r2SCAN on HSE06 geometries run on hexagonal lanthanum sesquioxide, cobalt at the lanthanum position, charge +1, spin 5/2, about C3v symmetry, nucleus: La with 7 O at 2.36 to 2.67 Å, 3.99 Å from the atom with the most spin, mean of 6 alike (remark: hardly checked against measurements for such a metal; the isotropic part lacks core polarization) finished: isotropic hyperfine constant a_iso of ¹³⁹La = 4.07 MHz, anisotropic HF constant b of ¹³⁹La (defined by A∥ = a + 2b) = 0.96 MHz